DFT results

[ωB97M-V//r2SCAN+rVV10] SiO2(101) (α-cristobalite, NH2 coverage 4.9 nm⁻²), bis(cyclopentadienyl)ruthenium adsorbed, 1.63 nm² periodic slab model (remark: not checked against measurements; the slab has a lower form; the surface is metastable, as it has a lower form): molecular ΔE_ads (negative for binding) = -0.86 eV